First-principles data

DFT-LDA gives neutral antisite vanadium on the Nb sublattice in NbV2Ga2 (P4/mbm) (30-atom supercell) a density of states within about 0.4 eV of the Fermi level of 0.649 states/eV per atom.
DFT-LDA gives a neutral Pt vacancy (site 5 of 5) in Pt7Cu5 (Pmm2) (36-atom cell) a density of states within about 0.4 eV of the Fermi level of 0.782 states/eV per atom.
SOGGA gives the neutral Nb_i defect in Nb5Ga2Sb (I4/mcm) (32-atom supercell) a density of states within about 0.4 eV of the Fermi level of 0.496 states/eV per atom.
optB86b-vdW gives the neutral Al_Rh defect in RhPdCuAl (F-43m) (32-atom supercell) a density of states within about 0.4 eV of the Fermi level of 0.317 states/eV per atom.
HSE06 hybrid DFT gives BaNiGa2 (P2_1/m) a density of states within about 0.4 eV of the Fermi level of 0.470 states/eV per atom.
optPBE-vdW gives the Nb_Ta defect in Ta4AlGe (P4/mcc) (1/16 substitution) a density of states within about 0.4 eV of the Fermi level of 0.623 states/eV per atom.
r²SCAN+SOC predicts that the Hf_Ca defect in CaLaPd5P2 (P4/mmm) (1/4 substitution) has a density of states within about 0.4 eV of the Fermi level of 0.276 states/eV per atom.
vdW-DF-cx gives the Ge_C defect in Si5C (Cmc2_1) (1/6 substitution) a density of states within about 0.4 eV of the Fermi level of 0.067 states/eV per atom.